{"compound": "*BBB → *B2 + *B on t-MoSi2(112) (tetragonal phase, Si-terminated)", "method": "harmonic transition-state theory on rev-vdW-DF2", "remark": "this method missed its lab check on barriers; the surface itself rearranges; an adsorbed atom has sunk below the surface; the saddle has no imaginary mode on a rigid slab; the barrier may be too low, as DFT didn't follow the whole path", "log10 of the reverse rate constant in s⁻¹ at 300 °C, per site at unit coverages": 5.5}
{"compound": "OH- and NH-terminated β-Si3N4(0001) (6.0 OH/nm², 6.0 NH/nm²)", "system": "Mo(CO)6 adsorbed, 1.50 nm² cell, gas at 10 Pa", "method": "transition-state theory on r²SCAN+rVV10", "remark": "not checked against measurements; the slab has a lower form", "lg θeq for molecular adsorption at 250 °C, with no reactions considered": -7.8}